crystal	system	functional	remark	log10 of the rate constant (s⁻¹) for reaction from the adsorbed state at 800 °C	log10 of the rate constant (s⁻¹) for reaction from the adsorbed state at 1000 °C
H-covered Si(001)-2×1	reaction SnCl2(g) + H* → SnHCl2* (insertion in a surface bond) at a surface Ge atom next to Si, 2.36 nm² cell	transition-state theory on rev-vdW-DF2//r2SCAN+rVV10	not checked against measurements	6.2	7.3